{"formula": "(1̄11)-oriented monoclinic HfO₂ after surface hydroxylation (2.3 × 10¹⁴ terminal and 2.3 × 10¹⁴ bridging OH groups/cm²)", "case": "surface O atom (bonded to 3 Hf, and to Hf of the adsorbate; 1.3 Å below the adsorbate-free surface's top heavy atom) beside the adsorbed product of the step O-Hf(NMe2)3* + H2O → O-Hf(NMe2)2(OH)* + HNMe2 (earlier: Hf(NMe2)4 binds at O-H and loses NMe2 as HNMe2), coverage 0.76 × 10¹⁴ cm⁻²", "xc": "r²SCAN+rVV10", "remark": "the product may have lower forms", "d_min(O–Hf) [Å]": 2.21, "longest O–Hf bond length [Å]": 2.29, "d(O–Hf_ads) [Å]": 2.15}